pristine tungsten (110) substrate, C atom (bonded to 3 H and Al, and to W of the surface) of intact adsorbed AlMe2(OiPr), coverage 0.88 per nm²; r²SCAN ΔSCF on r²SCAN+rVV10 geometries (remark: not checked against measurements; at best metastable, as a reacted form is lower); core-level C 1s binding-energy shift (relative to C bonded to 3 H and Al in gaseous AlMe2(OiPr), 1.95 Å from its heavy neighbour, after adding the adsorbate-free surface's work function) -1.31 eV; initial-state part of the C 1s shift (relative to C bonded to 3 H and Al in gaseous AlMe2(OiPr), 1.95 Å from its heavy neighbour, after adding the adsorbate-free surface's work function) 1.63 eV; final-state (screening) part of the C 1s shift (relative to C bonded to 3 H and Al in gaseous AlMe2(OiPr), 1.95 Å from its heavy neighbour, after adding the adsorbate-free surface's work function) -2.94 eV